DFT results

With rev-vdW-DF2, we obtain for HCl adsorbed on bare IrO2(110) (coverage 0.83 per nm², reacted: split into Cl (on Ir) and H (on O), 1 Cl-H bond opened) (remark: the thin slab distorts) a shortest adsorbate–surface Cl–Ir distance of 2.31 Å.